Computed values

With r²SCAN on HSE06 geometries, we obtain for the (v(O)–Ga(Al)) defect complex in sapphire (Al2O3) (charge -1, spin 1/2, about C1 symmetry, nucleus: Al with 5 O at 1.87 to 2.02 Å, 2.59 Å from the atom with the most spin) a ²⁷Al CQ of -7.86 MHz and a Voronoi atomic spin population ρ of 0.243 electrons.

Calculations on a gain peak (mostly the C-C stretch of CH bonded to two C and Pt) in the infrared difference spectrum (after less before, reacting groups only, field normal to the surface, 20 cm-1 line width) of the step Pt(MeCp)Me3 → C9H15Pt* + H* (Pt(MeCp)Me3 dissociates at a C-H bond of the ring's methyl) on clean Ir(111) surface (A_cell = 1.0 nm²) with r²SCAN+rVV10 (remark: not checked against measurements; the product may have lower forms) yield an IR intensity increase ΔI per cell, as one line of the same peak height of 4.2 km/mol.

With PBE0-D3(BJ)/SMD//B3LYP-D4, we obtain for the aqueous cleavage of the Si-O bond of Si(CH3)(OH)2-OH (a cluster model of a low-k organosilicate) by OH⁻ (3 further explicit waters, etchant at 1 mol/L, associative path) (remark: this method missed its lab check; the change with temperature is unreliable) a base-10 logarithm of the per-bond Eyring rate in s⁻¹ at 80 °C and an etchant concentration of 1 mol L⁻¹ of 3.1.

Calculations on Co on Sc's site in ScAl (Pm-3m) with RPBE on r²SCAN geometries (remark: not checked against measurements; may not be converged with the cell's size) yield a defect formation energy of dissolved Co, chemical potentials fixed by bulk Co and bulk Sc of 0.74 eV.

With r²SCAN+rVV10, we obtain for initially bare hexagonal La2O3(0001) after adsorption of 11.6 HF per nm² (A = 1.20 nm² per surface cell) (remark: a rebuilt layer, which a real surface needn't reach) a mean QTAIM (Bader) atomic charge of added H bonded to 1 O of 0.59 e and a d(H-O), mean for added H bonded to 1 O of 0.971 Å.

Calculations on Co(Ti) in rutile TiO2 (P42/mnm, no. 136) (total magnetization (μB): 3 for q = +2, 2 for q = +1) with HISS (remark: the same atoms are lower as another defect; one charge is never the lowest (negative U); depends on the cell's size; the host also self-traps holes; from an extrapolated curve; such barriers missed their lab check, and real ones can be far lower) yield a classical hole-capture energy barrier from the crossing of the configuration-coordinate curves, initial charge +1 of 0.03 eV and a ΔEb for h⁺ capture (Marcus), initial charge state +1 of 0.02 eV.

With r²SCAN, we obtain for the (v(O)–v(Hf)) defect complex in baddeleyite-type HfO2 (O site type: 3 × Hf at mean 2.08 Å, spin polarization 1 μB at q = +1 and 0 μB at q = 0) (remark: the host also self-traps holes; such energies were too low in their lab check) a vertical photoionization energy for hole emission from charge state +1 of 2.10 eV.

With rev-vdW-DF2//r²SCAN+rVV10, we obtain for the etch step (*GeH)(*Si)2Si(OH) + H2O(g) → (*GeH)(*Si)Si(OH)2 + *SiH (H2O breaking the Si-Si back bond) on H-terminated Si0.5Ge0.5(100)-(2×1) with one H per dimer atom (central Si, starting bonds to O/Si/Si/Ge = 1.66/2.35/2.36/2.47 Å, dissociation of the 2.36 Å bond, 1.22 nm² per cell) (remark: not checked against measurements; one random arrangement of the alloy) an energy of adsorption before reaction (negative = favourable) of -0.47 eV and a product energy relative to the separated reactants of -0.39 eV.

With RPBE on rescaled r²SCAN geometries, we obtain for the V_Ta–B complex in Ta2C (P-3m1, no. 164) (remark: not checked against measurements) a log₁₀(N_vac/N_host) for a trapped B fraction of 0.5 at T = 100 °C of -17.3, a log₁₀(N_vac/N_host) for a trapped B fraction of 0.5 at T = 400 °C of -10.1 and a log₁₀(N_vac/N_host) for a trapped B fraction of 0.5 at T = 800 °C of -6.7.

With r²SCAN molecular dynamics, we obtain for the P knock-on in GaP (F-43m, no. 216) (144-atom simulation box at 0 K, one trajectory at recoil energy 15.7 eV, 4 bonded Ga neighbours, knock-on direction tilted approx. 3° from [110] and 33° from the direction towards one of them, P atom 3.9 Å forward along the recoil axis and 0.2 Å off it) a potential energy relative to the perfect crystal at 437.97 fs of 10.22 eV and a potential energy relative to the perfect crystal at 650.37 fs of 8.15 eV.

With LAK on r²SCAN geometries, we obtain for a Zn atom (bonded to 4 O; 2.66 Å from the defect) at an O vacancy with one H 2.7 Å away (charge -1; as H on metal; the missing O was bonded to 1 In, 1 Ga and 1 Zn; the metals nearest to the vacant site are In at 1.3 Å, Ga at 1.6 Å, Zn at 2.7 Å, In at 3.1 Å and Ga at 3.4 Å) in amorphous InGaZnO4 cooled from the melt at 270 K/ps (remark: such values missed their lab check; a learned potential made the glass; metals trap two of the electrons, and in HSE06 such forms are almost never as stable as charge +1) a C_Q(⁶⁷Zn) of -21.8 MHz.

With HSE, we obtain for Ba(Al) in AlSb a Ba–Sb nearest-neighbour bond length for charge +1 of 3.20 Å, a Δr(Ba) from the lattice site, q = +1 of 1.39 Å, a Ba–Sb nearest-neighbour bond length for charge 0 of 3.18 Å, a Δr(Ba) from the lattice site, q = 0 of 1.30 Å, a Ba–Sb nearest-neighbour bond length for charge -1 of 3.13 Å and a Δr(Ba) from the lattice site, q = -1 of 1.23 Å.

With r²SCAN, we obtain for an O atom (bonded to 3 In and 1 Zn; 2.71 Å from the defect) at an O vacancy holding one H (charge -1; as H on metal; the missing O was bonded to 4 In; nearest metals In at 1.7 Å, In at 1.9 Å, In at 2.6 Å, In at 2.6 Å and In at 4.0 Å) in a-InGaZnO (In:Ga:Zn = 10:1:1) (remark: not checked against measurements; a learned potential made the glass; it may ionize in a larger cell; metals trap two of the electrons, and in HSE06 such forms are almost never as stable as charge +1; without the cell's charged background, about 0.2 eV higher per unit of positive charge; with the core hole its sign may differ) an O 1s binding energy shift without final-state effects, relative to the O average in the defect-free film of 0.39 eV and an initial-state O 1s core-level shift (CLS) from the same atom's binding energy in the pristine structure of -0.17 eV.

With optB86b-vdW on r²SCAN geometries, we obtain for interstitial vanadium diffusion in RuSi (Pm-3m, no. 221) (remark: not checked against measurements) an energy cost of the true interstitial over the most stable form, where it replaces a host atom on its site of 0.08 eV.

Calculations on the gas-phase silylation MoF5 + SiHCl3 → Mo(SiCl3)F4 + HF with ωB97X-D3(BJ) yield a S(products) − S(reactants) at 298 K and 1 bar of -21.8 J/(mol K) and a zero-point vibrational energy contribution to the heat of reaction of -1.7 kJ/mol.

Calculations on a Zn atom (neighbours O at 1.91, 1.97 and 1.99 Å; H at 1.73 Å; nearest metal In at 2.95 Å; 1.73 Å from the defect) at interstitial H (charge -1; as H on metal; nearest metals Zn at 1.7 Å, In at 1.9 Å, In at 3.1 Å, Zn at 3.2 Å and In at 3.2 Å) in a-InGaZnO (In:Ga:Zn = 4:1:1) with LAK ΔSCF on r²SCAN geometries (remark: not checked against measurements; a learned potential made the glass; usually not the lowest form at this charge; without the cell's charged background, about 0.2 eV higher per unit of positive charge) yield a Zn 2p chemical shift in binding energy, referenced to the average of all Zn sites in the defect-free film of -0.32 eV.